Simulation summary

- (30-32) MgAuGa surface in P-62m, hexagonal: r2SCAN surface energy 0.9 J/m2
- (310) spinel zinc iron oxide surface: r2SCAN+U surface energy 1.4 J/m2
- (110) La5SbTe4 surface in I4/mmm, tetragonal: r2SCAN+rVV10 surface energy 0.6 J/m2
- (10-10) P2-sodium cobalt oxide surface in P63/mmc, hexagonal, no spin: r2SCAN+U surface energy 1.4 J/m2
- (210) ZrCoSi surface in Pnma, orthorhombic: r2SCAN surface energy 2.2 J/m2
- (10-11) NaSr3NbO6 surface in R-3c, rhombohedral: r2SCAN+rVV10 (remark: may be polar) surface energy 1.3 J/m2
- (33-1) Mg3SeS2 surface in Cc, monoclinic: r2SCAN+rVV10 surface energy 0.7 J/m2
- (010) beta-gallium oxide hydroxide surface: r2SCAN surface energy 0.7 J/m2